| Formula | Symmetry | Case | Theory | Remark | Result |
|---|---|---|---|---|---|
| cobalt silicide CoSi2 | Fm-3m, No. 225 | random substitution of cobalt by rhodium, defect-to-lattice-site ratio 12.1:100, corresponding to 36% of the cobalt positions | LDA on PBEsol geometries | - | DOS at EF 0.32 states/(eV atom) |
| tantalum silicide TaSi2 | P6_222, No. 180 | freestanding 2.4-nm-thick (0001)-oriented thin film, 11-layer slab | RPBE on rescaled r²SCAN geometries | - | DOS at EF 0.571 states/(eV atom) |
| tungsten carbide WC | P-6m2, No. 187 | freestanding 0.71-nm-thick (0001)-oriented thin film, ordered array of 6.8 fluorine adatoms per nm² on the upper face of 5 atomic layers ending in tungsten on both sides | PBEsol on rescaled r²SCAN geometries | - | electronic density of states D(EF) per atom of the conducting material 0.480 states/(eV atom) |
| palladium silicide PdSi | Pnma, No. 62 | freestanding 0.56-nm-thick (100)-oriented thin film, 8-atomic-layer slab, Si-terminated on both sides, unrelaxed spacing of 0.97 Å to the subsurface Pd layer | RPBE on rescaled r²SCAN geometries | - | DOS at EF 0.516 states/(eV atom) |
| Os2Al3 | I4/mmm | free-standing 0.22 nm thick (110) film, 1 atomic layer | PBEsol on rescaled r²SCAN geometries | - | DOS at EF 0.814 states/(eV atom) |
| CuAl2 | I4/mcm | randomly placed In atoms on Al sites, 6.2 per 100 lattice sites, or 9% of the Al sites | r²SCAN on PBEsol geometries | - | DOS at EF 0.31 states/(eV atom) |
| nickel silicide NiSi2 | Fm-3m, No. 225 | random substitution of nickel by cobalt, defect-to-lattice-site ratio 12.1:100, corresponding to 36% of the nickel positions | GGA-PBEsol | - | DOS at EF 0.13 states/(eV atom) |
| Nb | Im-3m | free-standing 0.46 nm diameter [100] nanowire, 3 atoms per repeat | r²SCAN | magnetic here, unlike the bulk, perhaps spuriously; functionals differ widely on its moments; another spin state competes | DOS at EF 0.871 states/(eV atom) |
| RhSi | Pnma | free-standing 0.84 nm diameter [001] nanowire, 26 atoms per repeat, as Rh13Si13 | PBEsol on rescaled r²SCAN geometries | partly reconstructed from the ideal cut | DOS at EF 0.772 states/(eV atom) |
| ScAl intermetallic | Pm-3m, No. 221 | free-standing [100] NW (diameter 1.08 nm), modeled as a periodic Al8Sc8 cell of 16 atoms | PBEsol on rescaled r²SCAN geometries | functionals differ widely on its moments; its moments gain little, and may vanish with more k-points | DOS at EF 0.875 states/(eV atom) |
| NiSi | Pnma | randomly placed Ru atoms on Ni sites, 12.0 per 100 lattice sites, or 24% of the Ni sites | LDA on PBEsol geometries | a cell changed shape, which a film might not allow | DOS at EF 0.30 states/(eV atom) |
| RuAl intermetallic | Pm-3m, No. 221 | randomly located aluminum vacancy defects (V_Al), 11.8 per 100 lattice sites, i.e. 24% of the Al sublattice, ferromagnetic initialization | GGA-PBEsol | relaxed without spin | DOS at EF 0.87 states/(eV atom) |
| hafnium nitride HfN | Fm-3m, No. 225 | freestanding 1.8-nm-thick (100)-oriented thin film, 8-layer slab | r²SCAN | - | DOS at EF 0.268 states/(eV atom) |
| Al3Hf intermetallic | I4/mmm, No. 139 | freestanding 0.81-nm-thick (101)-oriented thin film, D0₂₂ structure, 9 atomic layers, Al-terminated on both faces with the cut 0.90 Å above the next Al layer | PBEsol on rescaled r²SCAN geometries | partly reconstructed from the ideal cut | DOS at EF 0.235 states/(eV atom) |
| Cu2Al3 intermetallic | P-3m1, No. 164 | freestanding 0.43-nm-thick (10-10)-oriented thin film, 4-atomic-layer slab with two Al-terminated surfaces | r²SCAN | - | DOS at EF 0.370 states/(eV atom) |
| NiAl | Pm-3m | randomly placed Zn atoms on Al sites, 25.0 per 100 lattice sites, or 50% of the Al sites | LDA on PBEsol geometries | - | DOS at EF 0.47 states/(eV atom) |
| PtAl2 intermetallic | Fm-3m, No. 225 | random substitution of aluminum by platinum, defect-to-lattice-site ratio 5.8:100, corresponding to 9% of the aluminum positions | GGA-PBEsol | - | DOS at EF 0.42 states/(eV atom) |
| Al3Sc intermetallic | Pm-3m, No. 221 | random substitution of aluminum by phosphorus, defect-to-lattice-site ratio 5.8:100, corresponding to 8% of the aluminum positions | r²SCAN on PBEsol geometries | - | DOS at EF 0.34 states/(eV atom) |
| titanium silicide TiSi2 | Fddd, No. 70 | random substitution of titanium by molybdenum, defect-to-lattice-site ratio 2.9:100, corresponding to 9% of the titanium positions | LDA on PBEsol geometries | - | DOS at EF 0.31 states/(eV atom) |
| Mo | Im-3m, No. 229 | random substitution of molybdenum by chlorine, N_defects/N_sites = 6.0/100 | LDA on PBEsol geometries | - | DOS at EF 0.63 states/(eV atom) |
| TaN | Fm-3m | free-standing 0.99 nm diameter [100] nanowire, 32 atoms per repeat, as Ta16N16 | PBEsol on rescaled r²SCAN geometries | functionals differ widely on its moments | DOS at EF 0.877 states/(eV atom) |
| Zr3Al | Pm-3m | antisite disorder, long-range order parameter 0.74, where 1 is ordered and 0 random | GGA-PBEsol | - | DOS at EF 0.94 states/(eV atom); E − E_perfect per atom 0.071 eV atom⁻¹ |
| Pd2Si | P-62m | free-standing 0.87 nm diameter [2-1-10] nanowire, 27 atoms per repeat, as Pd18Si9 | PBEsol + non-self-consistent spin-orbit coupling on rescaled r²SCAN geometries | partly reconstructed from the ideal cut | DOS at EF 0.273 states/(eV atom) |
| osmium silicide OsSi | Pm-3m, No. 221 | freestanding 0.83-nm-thick (110)-oriented thin film, 4-layer slab | r²SCAN | - | DOS at EF 0.391 states/(eV atom) |
| Al3Y | P63/mmc | antisite disorder, long-range order parameter 0.75, where 1 is ordered and 0 random | LDA on PBEsol geometries | the lattice partly rebuilt itself on relaxing | DOS at EF 0.44 states/(eV atom); E − E_perfect per atom 0.134 eV atom⁻¹ |
| Cu | Fm-3m | randomly placed Zn atoms on Cu sites, 25.0 per 100 lattice sites | GGA-PBEsol | - | DOS at EF 0.30 states/(eV atom) |
| Ta2Si | I4/mcm | free-standing 1.16 nm thick (110) film, 11 atomic layers, both faces Ta-terminated and cut 0.75 Å above the next Si layer | PBEsol + non-self-consistent spin-orbit coupling on rescaled r²SCAN geometries | - | DOS at EF 0.851 states/(eV atom) |
| Al3Ti intermetallic | I4/mmm, No. 139 | freestanding 1.83-nm-thick (112)-oriented thin film, D022-type, 8 atomic planes | RPBE on rescaled r²SCAN geometries | functionals differ widely on its moments | DOS at EF 0.530 states/(eV atom) |
| molybdenum silicide MoSi2 | I4/mmm, No. 139 | random substitution of silicon by molybdenum, 3.2 per 100 lattice sites, i.e. 5% of the Si sublattice, ferromagnetic initialization | r²SCAN on PBEsol geometries | this functional tends to overestimate metals' moments; relaxed without spin | DOS at EF 0.20 states/(eV atom) |
| PtAl intermetallic | P2_13, No. 198 | freestanding 0.73-nm-thick (100)-oriented thin film, 6 atomic planes, top and bottom both Al/Pt-terminated, each 0.92 Å from the next Al/Pt layer inward as cut, ordered overlayer of 4.2 Cl adatoms per nm² on the upper surface | r²SCAN | - | electronic density of states D(EF) per atom of the conducting material 0.240 states/(eV atom) |
| cobalt silicide CoSi | P2_13, No. 198 | anti-site disordering, degree of long-range order 0.75 on a scale from 0 (random) to 1 (ordered), ferromagnetic initial guess | LDA on PBEsol geometries | - | DOS at EF 0.56 states/(eV atom); E − E_perfect per atom 0.257 eV atom⁻¹ |
| platinum silicide Pt2Si | I4/mmm, No. 139 | freestanding 3.08-nm-thick (001)-oriented thin film, 21-atomic-layer slab with two Si-terminated surfaces | PBEsol on rescaled r²SCAN geometries | - | DOS at EF 0.229 states/(eV atom) |